{"compound": "Sr3Ca3Zn4", "space_group": "Amm2", "method": "r²SCAN", "states at the Fermi level [per eV per atom]": 0.89}
{"compound": "F₆FrRe", "space_group": "No. 166", "method": "r2SCAN shifted to the HSE06 gap", "refractive index at long wavelengths": 1.55, "electronic permittivity": 2.40, "refractive index at 589 nm": 1.46, "birefringence at long wavelengths": 0.023, "birefringence at 589 nm": 0.159, "onset of direct absorption at 1 per μm [eV]": 1.99}
{"compound": "FeN₂Ti₄", "space_group": "No. 63", "method": "r²SCAN", "colour CIELAB (L*)": 78, "colour CIELAB (a*)": 1, "colour CIELAB (b*)": 1, "colour CIELAB (C*)": 2}
{"compound": "Au₂NbZn", "space_group": "No. 123", "method": "r²SCAN", "states at the Fermi level [per eV per atom]": 0.63}
{"compound": "MnPd₈Te₂", "space_group": "No. 12", "method": "r²SCAN", "plasma frequency [eV]": 3.22, "rms Fermi velocity [×10⁵ m/s]": 4.20, "resistivity times mean free path [×10⁻¹⁶ Ω m²]": 21.9, "lowest plasma frequency [eV]": 2.51, "highest plasma frequency [eV]": 3.72, "resistivity times mean free path along best axis [×10⁻¹⁶ Ω m²]": 17.9}
{"compound": "Ga₆LaSc₂", "space_group": "No. 191", "method": "r²SCAN", "volume [Å³/atom]": 20.5}
{"compound": "Mo₂NiP₃", "space_group": "No. 12", "method": "r²SCAN", "plasma frequency [eV]": 2.50, "rms Fermi velocity [×10⁵ m/s]": 2.73, "resistivity times mean free path [×10⁻¹⁶ Ω m²]": 23.1, "lowest plasma frequency [eV]": 2.24, "highest plasma frequency [eV]": 2.76, "resistivity times mean free path along best axis [×10⁻¹⁶ Ω m²]": 19.3}
{"compound": "CoInSc₂", "space_group": "No. 123", "method": "r²SCAN", "site moments (Sc) [μB]": -0.16, "site moments (Co) [μB]": 1.58, "site moments (In) [μB]": 0.03}